DFT results

Compound, Symmetry, Case, Method, Computed minimum direct band gap [eV], expt.
Ge2SbNbO6, Amm2, -, PBE0, 3.303, -
InGaO3, Cm, uniaxial strain ε = -2% along [010], HSEsol, 2.859, "unstrained InGaO3 (β-Ga2O3 type, C2/m): band gap 3.3 eV (approximate)"